Computed values

We ran LDA on V2IrCu (space group P4/mmm, tetragonal) and found that its D(E) averaged from about 0.2 eV below to about 0.2 eV above E_F is 1.238 states/eV per atom and its Fermi velocity averaged over the Fermi surface is 3.286 10⁵ m/s.
We ran PBEsol on Zr3Pt3Ge2C (space group I-4m2, tetragonal) and found that its mean atomic volume is 18.2 Å³/atom.
We ran MACE-MPA-0 (machine-learned potential) on Li2LaAlO4 (space group I-42m, tetragonal) (+2.4% equibiaxial strain in (110)) and found that its total energy per atom referenced to zero strain is 5.658 meV per atom and its average in-plane stress (tensile positive) is 3.090 GPa.
When TaFeIr2 (space group I-4m2, tetragonal) is calculated with r2SCAN+rVV10 (remark: not the ground state), the D(E) averaged from about 0.2 eV below to about 0.2 eV above E_F is 0.604 states/eV per atom, the Fermi velocity averaged over the Fermi surface is 3.267 10⁵ m/s, the near-E_F spin polarization is -25.44 % and the maximum spin magnetic moment on a single atom is 2.991 Bohr magnetons.
When Sr2CdSe3 (space group Immm, orthorhombic) is calculated with PBEsol, the electron band mass is 0.16 m0.
We ran r2SCAN on B2NP (space group Pmn2_1, orthorhombic) and found that its lowest ω_opt(Γ) (< 0 if imaginary) is 239.7 1/cm, its directionally averaged lattice thermal conductivity κ_L at 300 K is 53.75 W m-1 K-1 and its mean κ_lat of the monoisotopic crystal at T = 300 K is 56.60 W m-1 K-1.
We ran AM05 on MgHfIr2 (space group Immm) and found that its computed electronic band gap is 0.00 eV.
When In4AsSb3 (space group Pmm2, orthorhombic) is calculated with PBEsol, the mean atomic volume is 33.0 Å³/atom.
We ran PET-OMAD-S (machine-learned potential) on Mg2ZnO3 (space group Cmc2_1, orthorhombic) and found that its energy of mixing ΔE_mix (reference states: ZnO and MgO, both in space group P63mc) is -5.541 meV per atom.
When Zn2CdHgS3Se (space group Pm, monoclinic) (-2.4% equibiaxial strain in (001)) is calculated with HSE06, the computed minimum direct energy gap is 1.516 eV, the total energy per atom referenced to zero strain is 8.520 meV per atom and the average in-plane stress (tensile positive) is -2.441 GPa.
When Nb6SnIr (space group Pm-3, cubic) is calculated with LDA, the D(E) averaged from about 0.4 eV below to about 0.4 eV above E_F is 1.017 states/eV per atom, the polycrystalline shear modulus in the Voigt-Reuss-Hill approximation is 86.03 GPa, the polycrystalline Young's modulus (Hill) is 227.6 GPa, the highest Γ-point phonon frequency of the simulation cell is 257.8 1/cm, the Voigt-Reuss-Hill Poisson ratio ν_VRH is 0.323 and the longitudinal wave speed c_L in a polycrystal is 5.574 km/s.
When ZrHfPt (space group P4/nmm, tetragonal) (same cell size and shape as ZrTiPt) is calculated with MS2 (remark: doubtful), the D(E) averaged from about 0.2 eV below to about 0.2 eV above E_F is 0.487 states/eV per atom.
We ran r2SCAN on ZnSnF6 (space group R-3) (-3% biaxial strain in the (0001) plane) (remark: without LO-TO splitting) and found that its highest phonon wavenumber at q = 0 (without LO–TO splitting) is 613 1/cm.
When CaCo3B2 (space group P6/mmm, hexagonal) is calculated with r2SCAN, the lattice constant a is 5.167 Å, the cell parameter along the c axis is 2.739 Å, the theoretical density is 6.254 g cm⁻³ and the average nearest-neighbor distance is 2.144 Å.
We ran r2SCAN+D3(BJ)-ATM on TaAu2 (space group P2_1/m, monoclinic) and found that its D(E) averaged from about 0.4 eV below to about 0.4 eV above E_F is 0.527 states/eV per atom.
Experimentally, TaGe0.5Si1.5 (alloy, P6222) has a resistivity of 73 μΩ cm (298 K). When Ta2GeSi3 (space group C2, monoclinic) is calculated with PBEsol, the electrical resistivity at 300 K is 27.0 μΩ-cm.
We ran PBEsol on Li9Bi2Sb (space group Immm, orthorhombic) and found that its polycrystalline shear modulus in the Voigt-Reuss-Hill approximation is 24.66 GPa, its polycrystalline Young's modulus (Hill) is 58.54 GPa, its highest Γ-point phonon frequency of the simulation cell is 390.2 1/cm, its energy of mixing ΔE_mix (reference states: Li3Sb and Li3Bi, both in space group Fm-3m) is 1.159 meV per atom, its Voigt-Reuss-Hill Poisson ratio ν_VRH is 0.187 and its longitudinal wave speed c_L in a polycrystal is 3.711 km/s.
When PdNiCu4 (space group P4/mmm, tetragonal) is calculated with r2SCAN, the theoretical density is 9.778 g cm⁻³, the average nearest-neighbor distance is 2.487 Å, the lattice constant a is 2.675 Å, the cell parameter along the c axis is 9.954 Å and the average distance from the Pd site to its 12 nearest neighbors is 2.642 Å.
When MgTiIrTl (space group F-43m, cubic) is calculated with SCAN+rVV10, the hole conductivity effective mass (directional harmonic mean) is 0.580 m0.
When BaWO3 (space group Pm-3m, cubic) is calculated with HSE06, the mean atomic volume is 13.0 Å³/atom.
We ran AM05 on SrMg2Zn2Ga2 (space group R-3m, rhombohedral) and found that its D(E) averaged from about 0.2 eV below to about 0.2 eV above E_F is 0.261 states/eV per atom.
We ran vdW-DF-C09 on Zr3W (space group Immm, orthorhombic) (same cell size and shape as Ta3W) and found that its D(E) averaged from about 0.2 eV below to about 0.2 eV above E_F is 1.219 states/eV per atom and its Fermi velocity averaged over the Fermi surface is 4.133 10⁵ m/s.
When CsMg4PAs2 (space group P4/mmm) (+1% biaxial strain in the (100) plane) is calculated with vdW-DF3-opt1 (remark: without LO-TO splitting), the highest phonon wavenumber at q = 0 (without LO–TO splitting) is 316 1/cm.
We ran MACE-MPA-0 (machine-learned potential) on RbLiCdO2 (space group P3m1, trigonal) and found that its C44 is 23.03 GPa, its Voigt-Reuss-Hill Poisson ratio ν_VRH is 0.283, its longitudinal wave speed c_L in a polycrystal is 4.139 km/s, its shear sound speed (polycrystalline) is 2.276 km/s and its θ_D from the mean sound velocity is 298.0 K.
We ran PBEsol on Hg5Se4Te (space group R3m, rhombohedral) (uniaxially strained by +2.4% along [0001], zero transverse strain) and found that its lowest ω_opt(Γ) (< 0 if imaginary) is 17.38 1/cm.
We ran HSE06 on Ag2SnS2Te (space group Imm2, orthorhombic) (remark: doubtful: it includes the strain energy of another functional's geometry) and found that its heat of formation is -0.29 eV per atom.
We ran r2SCAN+D3(BJ) on Mo2SSe2Te (space group Pm, monoclinic) (+1% equibiaxial strain in (001)) (remark: without LO-TO splitting) and found that its highest phonon wavenumber at q = 0 (without LO–TO splitting) is 398 1/cm.
When unstrained ScB2 (P6/mmm) is measured, the band gap is 0 eV (a metal, no gap). When AlB2-type scandium diboride (-1.5% strain applied along the [0001] axis) is calculated with rVV10, the computed electronic band gap is 0.00 eV.
When WRuNi2 (space group P4/mmm, tetragonal) is calculated with MS-B86bl, the heat of formation is -0.03 eV per atom.
Experimentally, unstrained Au5Sn (R32) has a band gap of 0 eV (a metal, no gap). We ran HISS on zeta′-Au5Sn (+0.75% strain applied along the [0001] axis) and found that its computed electronic band gap is 0.00 eV.
When Ti4NbCo (space group P4/mmm, tetragonal) (sheared by +6.75% between the [001] and [100] axes) is calculated with HSEsol, the net magnetic moment μ is 0.08 μ_B/atom.
We ran PBEsol on HfZr3B4 (space group Cm) and found that its incompressibility is 182 GPa.